First-principles data

* TaS2, sheet: DFT-PBEsol vacuum work function 5.95 eV
* TaSSe, two-dimensional structure, +1% uniaxial strain along a shortest lattice vector: DFT-PBEsol (remark: doubtful) vacuum work function 5.77 eV
* NbS2, two-dimensional structure: MS2 vacuum work function 5.41 eV
* TaMoS2Se2, two-dimensional structure, +4% uniaxial strain along a shortest lattice vector, other dimensions held: r2SCAN+rVV10 (remark: doubtful) vacuum work function 6.03 eV